Calculated properties

formula	symmetry	case	functional	E_vac − E_CBM [eV]
(11-20) rhombohedral Sn2CGe surface	R3m	5.9 Å thick	DFT (PBEsol)	4.22